a LaGa₂/AlN(0001̄) Schottky contact was studied in r²SCAN, where its interface energy equals 1.34 J m-2.

a Nb₅Si₃/Si(111) Schottky contact, with segregated Mg was studied in r²SCAN, where its interface energy equals 1.12 J m-2.

Within r²SCAN, Zr5Pb3 on ZnSe(001) is found to have an interface energy of -0.21 J m-2.

a LuSi/Ge(111) Schottky contact was studied in r²SCAN, where its interface energy equals 0.52 J m-2.